Calculated properties

Task: estimate the r2SCAN result for tetragonal B2Ta3 (P4/mbm).
Answer: volume 12.6 Å³/atom

Q: What does PBEsol give for tetragonal Al4Fe3Si (P4/mmm)?
A: The shear modulus is 111 GPa and the Young's modulus is 275 GPa.

Q: What does HSE06 give for monoclinic Mn2NbP12 (C2/c)?
A: The computed band gap is 0.96 eV.

Task: estimate the r2SCAN+rVV10 result for monoclinic CdHgP4 (Pc).
Answer: density 5.28 g/cm³, energy above competing phases 26 meV/atom and cohesive energy 2.80 eV/atom

Task: estimate the r2SCAN+U result for tetragonal CuO2Pd (I4122) (temperature: 300).
Answer: share of the heat-carrying phonons' scattering that is by four-phonon collisions at 300 K by the Boltzmann equation in r2SCAN+U 11.2 %, free path beyond which half of the heat is carried at 300 K by the Boltzmann equation in r2SCAN+U 186.1 nm and rise in the lattice thermal conductivity in r2SCAN+U at 300 K with one isotope of each element 6.2 %

Q: What does r2SCAN give for orthorhombic B3BeNaO6 (Pna21)?
A: The largest harvesting figure e31,f²/ε is 9.3 GPa.

Q: What does r2SCAN+DMFT at 600 K with a fixed double counting give for tetragonal Mn3Sb (I4/mmm)?
A: The resistivity's change with a tenth of the assumed scattering rate is 0.00 %, the paramagnet's power factor at 600 K by DMFT is 0.0 μW/(cm K²) and the paramagnet's electronic thermal conductivity at 600 K by DMFT is 6.6 W/(m K).

Task: estimate the r2SCANh result for rhombohedral B6Cu4InSe6 (R-3).
Answer: net magnetic moment 0.00 μB/atom

Q: What does a calculation of effective masses (r2SCAN on HSE06's structure, without spin-orbit coupling) give for orthorhombic F3HgO7Ta3 (Amm2)?
A: The density-of-states mass of the electrons is 0.68 mₑ, the density-of-states mass of the holes is 3.63 mₑ, the mean hole mass is 1.86 mₑ, the electrons' least distance to the next band, among the states near their edge is 1.63 eV, the electron mass in the lightest direction is 0.50 mₑ and the electron mass in the heaviest direction is 1.03 mₑ.

Task: estimate the Boltzmann equation in r2SCAN result for hexagonal BaMnO3 (P63cm) (temperature: 300).
Answer: mean width of the phonons, as a share of their frequency, in r2SCAN at 300 K 2.5 % and share of the lattice thermal conductivity that is tunnelling between modes at 300 K by the Boltzmann equation in r2SCAN 6.34 %

Q: What does r2SCAN give for α-ThSi2-type LaSi2 (I41/amd)?
A: The net magnetic moment is 0.00 μB/atom.

Task: estimate the r2SCAN+U+rVV10 result for GaMoF6 (R-3).
Answer: bulk modulus 44 GPa

Task: estimate the HSE06 with spin-orbit coupling where it matters, at 300 K result for tetragonal As2BaCdMg (P4/nmm) (carriers: both).
Answer: density-of-states mass of the electrons in HSE06 0.46 mₑ and density-of-states mass of the holes in HSE06 1.69 mₑ

Q: What does PBEsol, harmonic give for InSnF6 (R-3)?
A: The lowest optical phonon at Γ (negative if imaginary) by PBEsol is 35 cm⁻¹, the highest phonon at Γ without the LO shift by PBEsol is 426 cm⁻¹, the lowest phonon among the waves that double the cell (negative if imaginary) by PBEsol is -256 cm⁻¹, the most imaginary phonon (negative, or 0 if there is none) by PBEsol is -256 cm⁻¹ and the top of the phonon spectrum by PBEsol is 459 cm⁻¹.

Q: What does PBEsol give for cubic CoScTe (F-43m)?
A: The shear modulus is 74 GPa and the Young's modulus is 186 GPa.

Q: What does r2SCAN give for Ba4ScNb3O12 (Im-3m)?
A: The density is 6.37 g/cm³, the energy above competing phases is 12 meV/atom, the cohesive energy is 6.54 eV/atom and the states at Fermi level is 0.27 per eV per atom.